Calculated properties

| Formula | Symmetry | Case | Theory | Surface energy [J/m²] |
|---|---|---|---|---|
| BaIr2 | Fd-3m | (111) surface, another cut | DFT-PBE | 0.8 |
| (110) CaLuAu2 surface | Fm-3m | - | DFT-r2SCAN | 0.9 |
| (010) BaAc2Pd2Pt surface | Cmcm | - | r2SCAN+rVV10 | 0.4 |
| (331) CsAcTe2 surface | Fm-3m | - | r2SCAN+rVV10 | 0.4 |
| (0001) Ti4As5 surface | P-3m1 | - | DFT-r2SCAN | 0.4 |
| CaIrAl | Pnma | (101) surface | DFT-PBE | 0.9 |
| (101) Ca4PbI4 surface | C2/m | - | rev-vdW-DF2 | 0.2 |
| (310) BaCa surface | Pm-3m | - | r2SCAN+rVV10 | 0.5 |